DFT results

| crystal | symmetry | theory | result |
|---|---|---|---|
| LaP7 | P21/c | DFT (r2SCAN) | high-frequency dielectric constant ε∞ 12.5; vibrational part of the static dielectric constant 2.97; index of refraction 3.53; optical anisotropy Δn 0.194; normal-incidence reflectance below the band gap 0.312; electronic contribution to the polarizability 31.3 Å³ per formula unit |
| BaZn2As2 | P-3m1 | DFT (r2SCAN) | average self-force constant of Ba 73 N/m; average self-force constant of Zn 66 N/m; average self-force constant of As 113 N/m |